Relaxed structures from a DFT study of Ta on W's site at the ⟨100⟩ edge dislocation in W (Im-3m)

They can include metastable forms and reference structures, such as a clean host or a free molecule. Learned potentials proposed many of the starting structures, and made any amorphous part.

The defect in the dipole's cell (TaW587), relaxed in PBEsol with the first 382 atoms held:
588
Lattice="33.445 0 0 0.0809 31.2054 2.2307 0 0 8.9226" pbc="T T T"
W 2.45 0.112 2.232
W 15.821 0.064 2.232
W 5.795 0.27 2.232
W 12.425 0.322 2.232
W 9.115 0.389 2.233
W 24.232 1.835 2.231
W 20.968 1.888 2.232
W 27.504 1.912 2.231
W 30.802 2.045 2.232
W 17.658 2.068 2.232
W 0.664 2.185 2.232
W 3.999 2.333 2.232
W 14.274 2.309 2.232
W 7.396 2.539 2.232
W 10.779 2.627 2.232
W 22.636 4.068 2.231
W 25.859 4.076 2.231
W 19.402 4.161 2.232
W 29.096 4.163 2.231
W 16.137 4.323 2.232
W 32.348 4.284 2.231
W 2.171 4.414 2.232
W 12.809 4.541 2.233
W 5.481 4.56 2.232
W 8.957 4.834 2.232
W 21.084 6.326 2.231
W 24.266 6.288 2.231
W 27.449 6.329 2.231
W 17.896 6.437 2.232
W 30.641 6.422 2.231
W 0.392 6.541 2.232
W 14.69 6.59 2.232
W 3.595 6.667 2.232
W 11.393 6.681 2.233
W 6.807 6.814 2.232
W 22.718 8.534 2.231
W 25.854 8.534 2.232
W 19.59 8.608 2.232
W 28.993 8.598 2.231
W 16.487 8.743 2.232
W 32.126 8.707 2.232
W 1.792 8.837 2.232
W 13.454 8.913 2.232
W 4.85 8.987 2.232
W 7.802 9.185 2.233
W 10.563 9.183 2.232
W 21.205 10.814 2.231
W 24.3 10.77 2.231
W 27.401 10.803 2.231
W 18.135 10.932 2.232
W 30.495 10.9 2.231
W 0.12 11.032 2.232
W 15.109 11.109 2.232
W 3.159 11.185 2.232
W 12.132 11.34 2.232
W 6.156 11.366 2.233
W 9.147 11.52 2.232
W 31.969 13.237 2.232
W 16.683 13.304 2.232
W 1.557 13.392 2.232
W 13.679 13.516 2.232
W 4.576 13.559 2.232
W 7.603 13.698 2.233
W 10.657 13.694 2.232
W 33.437 15.603 2.232
W 15.21 15.702 2.232
W 3.022 15.76 2.233
W 6.063 15.893 2.233
W 9.124 15.944 2.233
W 12.184 15.875 2.233
W 1.46 17.969 2.232
W 4.512 18.101 2.233
W 13.72 18.072 2.232
W 7.584 18.179 2.233
W 10.661 18.172 2.233
W 2.935 20.306 2.233
W 6.028 20.403 2.233
W 9.13 20.437 2.233
W 12.224 20.392 2.233
W 4.436 22.608 2.233
W 7.576 22.673 2.232
W 10.712 22.672 2.233
W 2.789 24.784 2.233
W 5.981 24.877 2.233
W 9.164 24.918 2.233
W 12.345 24.88 2.233
W 1.082 26.922 2.233
W 4.334 27.044 2.233
W 14.027 27.045 2.232
W 7.571 27.131 2.233
W 10.794 27.138 2.233
W 32.765 29.021 2.232
W 15.771 29.138 2.232
W 2.628 29.161 2.232
W 5.926 29.295 2.233
W 12.462 29.318 2.232
W 9.198 29.371 2.233
W 17.608 31.142 2.232
W 30.98 31.095 2.232
W 0.782 0.036 4.463
W 4.119 0.189 4.463
W 14.101 0.205 4.463
W 7.46 0.346 4.463
W 10.766 0.388 4.463
W 22.601 1.844 4.462
W 25.863 1.861 4.462
W 19.317 1.969 4.462
W 29.15 1.976 4.462
W 32.454 2.115 4.462
W 15.971 2.182 4.463
W 2.324 2.257 4.463
W 5.684 2.424 4.463
W 12.457 2.529 4.462
W 9.075 2.605 4.463
W 21.022 4.102 4.462
W 24.245 4.059 4.462
W 27.475 4.113 4.462
W 17.77 4.238 4.462
W 30.719 4.221 4.462
W 0.532 4.348 4.462
W 14.488 4.428 4.463
W 3.808 4.481 4.462
W 7.179 4.674 4.463
W 10.594 4.912 4.462
W 22.674 6.297 4.462
W 25.855 6.3 4.462
W 19.489 6.374 4.462
W 29.042 6.37 4.462
W 16.29 6.512 4.463
W 32.237 6.48 4.462
W 1.988 6.603 4.462
W 5.187 6.731 4.463
W 13.061 6.655 4.463
W 8.479 6.904 4.462
W 24.284 8.525 4.462
W 21.151 8.563 4.462
W 27.423 8.559 4.462
W 30.56 8.65 4.462
W 18.032 8.67 4.462
W 0.24 8.77 4.463
W 14.951 8.826 4.463
W 3.329 8.908 4.463
W 11.968 9.009 4.462
W 6.335 9.067 4.464
W 9.197 9.36 4.463
W 22.75 10.782 4.462
W 25.85 10.777 4.462
W 28.95 10.845 4.462
W 19.666 10.865 4.462
W 16.614 11.014 4.463
W 32.033 10.962 4.462
W 1.644 11.107 4.463
W 13.614 11.212 4.463
W 4.661 11.273 4.463
W 7.637 11.475 4.463
W 10.658 11.481 4.463
W 0.043 13.313 4.463
W 15.179 13.408 4.463
W 3.068 13.475 4.463
W 6.085 13.639 4.463
W 12.176 13.619 4.463
W 9.13 13.722 4.463
W 1.507 15.683 4.463
W 4.54 15.831 4.463
W 13.7 15.797 4.463
W 7.59 15.933 4.464
W 10.656 15.926 4.463
W 2.984 18.04 4.463
W 12.194 18.133 4.463
W 6.046 18.15 4.464
W 9.123 18.187 4.464
W 4.48 20.361 4.463
W 7.579 20.429 4.463
W 10.68 20.424 4.464
W 2.869 22.557 4.463
W 6.007 22.647 4.463
W 12.279 22.643 4.463
W 9.146 22.681 4.463
W 4.387 24.836 4.464
W 7.574 24.906 4.463
W 10.756 24.91 4.463
W 2.711 26.986 4.463
W 5.955 27.093 4.463
W 9.185 27.148 4.463
W 12.408 27.104 4.463
W 0.975 29.091 4.463
W 4.28 29.231 4.463
W 14.113 29.237 4.463
W 7.566 29.345 4.463
W 10.829 29.363 4.463
W 32.647 31.17 4.463
W 2.45 0.112 6.693
W 15.821 0.064 6.694
W 5.795 0.27 6.694
W 12.425 0.322 6.694
W 9.115 0.389 6.694
W 24.232 1.835 6.693
W 20.968 1.888 6.693
W 27.504 1.912 6.693
W 30.802 2.045 6.693
W 17.658 2.068 6.693
W 0.664 2.185 6.693
W 3.999 2.333 6.693
W 14.274 2.309 6.694
W 7.396 2.539 6.694
W 10.779 2.627 6.694
W 22.636 4.068 6.693
W 25.859 4.076 6.693
W 19.402 4.161 6.693
W 29.096 4.163 6.693
W 16.137 4.323 6.693
W 32.348 4.284 6.693
W 2.171 4.414 6.693
W 12.809 4.541 6.694
W 5.481 4.56 6.694
W 8.957 4.834 6.694
W 21.084 6.326 6.693
W 24.266 6.288 6.693
W 27.449 6.329 6.693
W 17.896 6.437 6.693
W 30.641 6.422 6.693
W 0.392 6.541 6.693
W 14.69 6.59 6.693
W 3.595 6.667 6.693
W 11.393 6.681 6.694
W 6.807 6.814 6.693
W 22.718 8.534 6.693
W 25.854 8.534 6.693
W 19.59 8.608 6.693
W 28.993 8.598 6.693
W 16.487 8.743 6.693
W 32.126 8.707 6.693
W 1.792 8.837 6.693
W 13.454 8.913 6.693
W 4.85 8.987 6.694
W 7.802 9.185 6.694
W 10.563 9.183 6.694
W 21.205 10.814 6.693
W 24.3 10.77 6.692
W 27.401 10.803 6.693
W 18.135 10.932 6.693
W 30.495 10.9 6.693
W 0.12 11.032 6.693
W 15.109 11.109 6.693
W 3.159 11.185 6.693
W 12.132 11.34 6.693
W 6.156 11.366 6.694
W 9.147 11.52 6.694
W 31.969 13.237 6.693
W 16.683 13.304 6.693
W 1.557 13.392 6.693
W 13.679 13.516 6.694
W 4.576 13.559 6.694
W 7.603 13.698 6.694
W 10.657 13.694 6.694
W 33.437 15.603 6.694
W 15.21 15.702 6.693
W 3.022 15.76 6.694
W 6.063 15.893 6.694
W 9.124 15.944 6.694
W 12.184 15.875 6.694
W 1.46 17.969 6.694
W 4.512 18.101 6.694
W 13.72 18.072 6.694
W 7.584 18.179 6.694
W 10.661 18.172 6.694
W 2.935 20.306 6.694
W 6.028 20.403 6.694
W 9.13 20.437 6.694
W 12.224 20.392 6.694
W 4.436 22.608 6.694
W 7.576 22.673 6.694
W 10.712 22.672 6.694
W 2.789 24.784 6.694
W 5.981 24.877 6.694
W 9.164 24.918 6.694
W 12.345 24.88 6.694
W 1.082 26.922 6.694
W 4.334 27.044 6.694
W 14.027 27.045 6.694
W 7.571 27.131 6.694
W 10.794 27.138 6.694
W 32.765 29.021 6.693
W 15.771 29.138 6.694
W 2.628 29.161 6.694
W 5.926 29.295 6.694
W 12.462 29.318 6.694
W 9.198 29.371 6.694
W 17.608 31.142 6.693
W 30.98 31.095 6.693
W 0.782 0.036 8.924
W 4.119 0.189 8.924
W 14.101 0.205 8.925
W 7.46 0.346 8.925
W 10.766 0.388 8.925
W 22.601 1.844 8.924
W 25.863 1.861 8.924
W 19.317 1.969 8.924
W 29.15 1.976 8.924
W 32.454 2.115 8.924
W 15.971 2.182 8.924
W 2.324 2.257 8.924
W 5.684 2.424 8.925
W 12.457 2.529 8.924
W 9.075 2.605 8.925
W 21.022 4.102 8.924
W 24.245 4.059 8.924
W 27.475 4.113 8.924
W 17.77 4.238 8.924
W 30.719 4.221 8.924
W 0.532 4.348 8.924
W 14.488 4.428 8.925
W 3.808 4.481 8.924
W 7.179 4.674 8.924
W 10.594 4.912 8.924
W 22.674 6.297 8.924
W 25.855 6.3 8.924
W 19.489 6.374 8.924
W 29.042 6.37 8.923
W 16.29 6.512 8.924
W 32.237 6.48 8.924
W 1.988 6.603 8.924
W 5.187 6.731 8.925
W 13.061 6.655 8.925
W 8.479 6.904 8.924
W 24.284 8.525 8.924
W 21.151 8.563 8.924
W 27.423 8.559 8.924
W 30.56 8.65 8.924
W 18.032 8.67 8.924
W 0.24 8.77 8.924
W 14.951 8.826 8.924
W 3.329 8.908 8.924
W 11.968 9.009 8.924
W 6.335 9.067 8.925
W 9.196 9.36 8.925
W 22.75 10.782 8.924
W 25.85 10.777 8.924
W 28.95 10.845 8.924
W 19.666 10.865 8.924
W 16.614 11.014 8.925
W 32.033 10.962 8.924
W 1.644 11.107 8.925
W 13.614 11.212 8.924
W 4.661 11.273 8.925
W 7.637 11.475 8.925
W 10.658 11.481 8.925
W 0.043 13.313 8.925
W 15.179 13.408 8.924
W 3.068 13.475 8.924
W 6.085 13.639 8.925
W 12.176 13.619 8.925
W 9.13 13.722 8.925
W 1.507 15.683 8.924
W 4.54 15.831 8.924
W 13.7 15.797 8.924
W 7.59 15.933 8.924
W 10.656 15.926 8.924
W 2.984 18.04 8.924
W 12.194 18.133 8.924
W 6.046 18.15 8.924
W 9.123 18.187 8.924
W 4.48 20.361 8.924
W 7.579 20.429 8.924
W 10.68 20.424 8.924
W 2.869 22.557 8.924
W 6.007 22.647 8.924
W 12.279 22.643 8.924
W 9.146 22.681 8.924
W 4.387 24.836 8.924
W 7.574 24.906 8.924
W 10.756 24.91 8.924
W 2.711 26.986 8.924
W 5.955 27.093 8.924
W 9.185 27.148 8.924
W 12.408 27.104 8.924
W 0.975 29.091 8.924
W 4.28 29.231 8.924
W 14.113 29.237 8.924
W 7.566 29.345 8.924
W 10.829 29.363 8.924
W 32.647 31.17 8.924
W 22.77 13.033 2.231
W 25.847 13.028 2.231
W 19.71 13.132 2.232
W 28.918 13.105 2.232
W 21.246 15.329 2.231
W 24.307 15.261 2.231
W 27.367 15.316 2.23
W 30.407 15.448 2.232
W 18.219 15.501 2.232
W 22.773 17.509 2.232
W 25.826 17.51 2.233
W 28.852 17.65 2.231
W 19.748 17.684 2.231
W 31.872 17.815 2.232
W 16.745 17.9 2.232
W 24.282 19.692 2.228
W 21.288 19.849 2.233
W 27.273 19.844 2.232
W 30.27 20.023 2.231
W 18.314 20.092 2.232
W 33.309 20.175 2.232
W 15.292 20.274 2.232
W 25.626 22.028 2.243
W 28.581 22.221 2.23
W 19.961 22.286 2.232
W 31.638 22.37 2.231
W 1.303 22.499 2.232
W 16.937 22.463 2.232
W 13.838 22.599 2.232
W 26.625 24.401 2.235
W 22.039 24.492 2.219
W 29.836 24.541 2.232
W 18.741 24.616 2.232
W 33.038 24.666 2.232
W 15.534 24.771 2.232
W 24.429 26.378 2.234
W 27.954 26.65 2.233
W 20.64 26.652 2.231
W 31.259 26.793 2.232
W 17.299 26.884 2.232
W 22.646 28.593 2.232
W 26.028 28.665 2.232
W 19.165 28.894 2.232
W 29.434 28.876 2.233
W 24.315 30.821 2.232
W 21.002 30.89 2.232
W 27.634 30.937 2.232
W 22.841 21.991 2.255
W 24.308 13.018 4.462
W 21.236 13.072 4.462
W 27.384 13.058 4.462
W 18.192 13.21 4.462
W 30.446 13.167 4.462
W 22.774 15.278 4.462
W 25.84 15.272 4.462
W 19.729 15.405 4.462
W 28.889 15.376 4.462
W 31.923 15.524 4.463
W 16.714 15.601 4.462
W 24.299 17.483 4.462
W 21.252 17.58 4.462
W 27.343 17.569 4.462
W 30.361 17.734 4.462
W 18.248 17.794 4.462
W 33.387 17.894 4.462
W 15.236 17.994 4.463
W 22.771 19.714 4.462
W 25.79 19.732 4.462
W 28.767 19.936 4.462
W 19.809 19.985 4.462
W 31.785 20.101 4.462
W 1.396 20.244 4.463
W 16.811 20.191 4.462
W 13.762 20.342 4.463
W 24.228 21.859 4.462
W 27.092 22.141 4.462
W 21.449 22.181 4.462
W 30.098 22.3 4.462
W 18.473 22.377 4.462
W 33.189 22.437 4.463
W 15.396 22.538 4.463
W 24.951 24.32 4.463
W 20.371 24.54 4.462
W 28.24 24.477 4.462
W 31.442 24.603 4.463
W 1.193 24.727 4.463
W 17.141 24.696 4.462
W 13.94 24.834 4.462
W 22.782 26.331 4.463
W 26.25 26.539 4.462
W 29.624 26.727 4.463
W 18.956 26.775 4.462
W 32.899 26.858 4.463
W 15.663 26.969 4.463
W 24.347 28.604 4.462
W 20.966 28.686 4.463
W 27.747 28.784 4.462
W 17.464 29.023 4.462
W 31.107 28.951 4.462
W 22.662 30.825 4.462
W 25.969 30.861 4.462
W 19.326 31.003 4.462
W 29.31 31.018 4.462
W 22.77 13.033 6.693
W 25.847 13.028 6.693
W 19.71 13.132 6.693
W 28.918 13.105 6.692
W 21.246 15.329 6.693
W 24.307 15.261 6.693
W 27.367 15.316 6.693
W 30.407 15.448 6.693
W 18.219 15.501 6.693
W 22.773 17.509 6.692
W 25.826 17.509 6.691
W 28.852 17.65 6.694
W 19.748 17.684 6.693
W 31.872 17.815 6.693
W 16.745 17.9 6.693
W 24.283 19.692 6.696
W 21.288 19.849 6.691
W 27.273 19.844 6.692
W 30.27 20.023 6.693
W 18.314 20.092 6.693
W 33.31 20.174 6.693
W 15.292 20.275 6.693
W 22.841 21.99 6.668
W 25.627 22.028 6.68
W 28.581 22.22 6.695
W 19.962 22.287 6.693
W 31.638 22.37 6.694
W 1.304 22.499 6.693
W 16.937 22.463 6.693
W 13.838 22.599 6.693
W 26.625 24.401 6.69
W 22.04 24.492 6.704
W 29.836 24.541 6.693
W 18.741 24.616 6.693
W 33.038 24.666 6.693
W 15.534 24.771 6.693
W 24.429 26.378 6.69
W 27.954 26.65 6.691
W 20.641 26.652 6.693
W 31.259 26.793 6.693
W 17.299 26.884 6.693
W 22.646 28.593 6.692
W 26.027 28.665 6.692
W 19.165 28.894 6.693
W 29.434 28.877 6.692
W 24.315 30.821 6.692
W 21.002 30.889 6.693
W 27.634 30.937 6.692
W 24.308 13.019 8.923
W 21.236 13.072 8.923
W 27.384 13.057 8.923
W 18.192 13.21 8.924
W 30.446 13.167 8.924
W 22.774 15.279 8.923
W 25.84 15.275 8.923
W 19.729 15.405 8.924
W 28.89 15.376 8.923
W 31.923 15.524 8.924
W 16.714 15.601 8.924
W 24.299 17.484 8.923
W 21.255 17.584 8.923
W 27.34 17.575 8.923
W 30.359 17.734 8.924
W 18.248 17.793 8.923
W 33.386 17.894 8.924
W 15.237 17.994 8.924
W 22.77 19.723 8.923
W 25.789 19.737 8.923
W 28.77 19.936 8.924
W 19.806 19.982 8.924
W 31.786 20.1 8.924
W 1.396 20.244 8.924
W 16.81 20.191 8.923
W 13.762 20.341 8.924
Ta 24.203 21.918 8.923
W 27.088 22.144 8.923
W 21.436 22.174 8.924
W 30.099 22.3 8.924
W 18.468 22.376 8.924
W 33.189 22.437 8.924
W 15.395 22.537 8.924
W 24.995 24.381 8.925
W 20.368 24.54 8.923
W 28.247 24.478 8.923
W 31.442 24.604 8.924
W 1.193 24.727 8.924
W 17.14 24.695 8.924
W 13.94 24.834 8.924
W 22.782 26.338 8.925
W 26.272 26.557 8.924
W 29.624 26.729 8.924
W 18.955 26.776 8.923
W 32.899 26.858 8.924
W 15.663 26.969 8.924
W 24.35 28.606 8.923
W 20.966 28.687 8.924
W 27.759 28.794 8.923
W 17.464 29.024 8.924
W 31.108 28.951 8.924
W 22.661 30.825 8.923
W 25.969 30.862 8.923
W 19.326 31.003 8.924
W 29.312 31.02 8.924
